DFT results

When Ca(Al)–V(Al) in corundum (aluminum oxide) (charge -3, spin 1/2, about C1 symmetry, nucleus: O with 2 Al at 1.79 to 1.83 Å and 1 Ca at 2.07 Å, with the most spin) is calculated with HSE06, the net p spin on the atom (in its PAW sphere) is 0.560 electrons.
We ran HSE06 on Cd(Ga)–Zn(Ga) in wurtzite gallium(III) nitride (charge -1, spin 1/2, about C1 symmetry, nucleus: N with 2 Ga at 1.91 to 1.92 Å, 1 Zn at 2.01 Å and 1 Cd at 2.22 Å, with the most spin) and found that its net p spin on the atom (in its PAW sphere) is 0.402 electrons.